Simulation summary

With PET-OMat-S (machine-learned potential), we obtain for IrMo₄ (I4/m) an atomic volume of 15.6 Å³/atom.
With DFT-PBEsol, we obtain for Pt8Zr (I4/mmm) an E_f of -0.51 eV per atom.
Calculations on Ca₄Ni₄Pb (C2/m) with DFT-PBEsol yield an electronic density of states near the Fermi level (within about 0.2 eV) of 0.640 states/eV per atom.
Calculations on Ti2Nb2WRu3 (P4/mmm) with DFT (r2SCAN) yield a theoretical density of 10.30 g/cm^3 and a mean NN distance of 2.699 Å.
With sX-LDA, we obtain for GeSn₂Te₆ (P-3m1) a calculated band-gap energy of 0.00 eV.
Calculations on SSe (P1) ((001) biaxial strain, ε = +2%) with PBEsol+D3(BJ) (remark: doubtful) yield a directional harmonic mean hole mass ⟨1/mh*⟩⁻¹ of 0.879 m_0.
With PBEsol+DMFT, we obtain for CrB-type BNb a largest long-lived d-shell local moment in the paramagnetic state of 0.000 Bohr magnetons, a largest instantaneous d-shell magnetic moment of 1.683 Bohr magnetons and an effective mass enhancement of 1.069.
With PBEsol+DMFT, we obtain for Co₇Ti (P-6m2) a largest long-lived d-shell local moment in the paramagnetic state of 0.572 Bohr magnetons, a largest instantaneous d-shell magnetic moment of 1.617 Bohr magnetons and an effective mass enhancement of 1.808.
Calculations on InLaZn (P6₃mc) with hybrid DFT (HSE06) yield a calculated band-gap energy of 0.00 eV.
Calculations on CeYAu4In2 (P4/mmm) with MACE-MPA-0 (machine-learned potential) yield an E_f of -0.67 eV per atom.
With r²SCAN-L, we obtain for As₆Ga₄In₃Sb (Cm) (remark: doubtful: it includes the strain energy of another functional's geometry) an E_f of -0.33 eV per atom.
With LC-ωPBE+SOC, we obtain for Pb4ZnSe2Te3 (I4mm) a calculated lowest direct bandgap of 2.989 eV.
With DFT (r2SCAN), we obtain for Mg4Sc5Ni (P4/mmm) (-1% uniaxial strain along [001]) a calculated band-gap energy of 0.00 eV.
With HSEsol, we obtain for F₃IPdRb₂ (Amm2) a calculated lowest direct bandgap of 2.079 eV.
Calculations on α-SrSiO3 (C2/c) (-1% biaxial strain in the (010) plane) with PBE0 yield a calculated band-gap energy of 7.18 eV.
Calculations on Bi₂CaO₆Zr (R3) (under 8 GPa pressure) with hybrid DFT (HSE06) yield a calculated lowest direct bandgap of 4.399 eV and a median photon energy hν for optical transitions of 8.068 eV.
With DFT-PBEsol, we obtain for tapiolite FeO₆Ta₂ a net spin moment of 0.44 μB per atom.
Calculations on Y2Al3Si2 (C2/m) with DFT (LDA) yield an electronic density of states near the Fermi level (within about 0.2 eV) of 0.301 states/eV per atom.
With HSEsol, we obtain for Co₃NiPt (R3m) (-1.5% [010] uniaxial strain) a net spin moment of 1.44 μB per atom.
With DFT (r2SCAN), we obtain for CaO₄Ti₂ (Cmcm) ((001) biaxial strain, ε = -0.5%) a maximum distance from Ti to its first-shell neighbors of 2.112 Å and a (001) out-of-plane strain of 0.401 %.
Calculations on Ca2LaTaO6 (P21/c) with MACE-MPA-0 (machine-learned potential) yield a GH of 56.03 GPa, a VRH Young's modulus of 146.5 GPa, a Hill-averaged Poisson ratio of 0.307, an isotropic aggregate VP of 5.913 km/s, a shear sound speed (polycrystalline) of 3.121 km/s and a θD^el of 427.8 K.
Calculations on Cl₆KRbTi (I-4) with RS-DDH+SOC yield a calculated band-gap energy of 4.69 eV.
With DFT (r2SCAN), we obtain for As₃GaIn₅N₃ (P3m1) (under 20 GPa pressure) a ΔV/V0 of -12.84 %.
With DFT (r2SCAN), we obtain for Sc2Ni6B (Fm-3m) (+2.4% uniaxial strain along [110], other dimensions held) an electronic density of states near the Fermi level (within about 0.2 eV) of 0.650 states/eV per atom, a strain energy Es of 3.325 meV atom⁻¹ and a longitudinal stress in uniaxial tension (+) or compression (−) of 4.177 GPa.